Crystal & Space group & Method & Average ε_∞ & Directionally averaged long-wavelength refractive index \\
\hline
ZnMgGeSe₂S₂ & C2 & DFT-PBEsol & 6.660 & 2.581 \\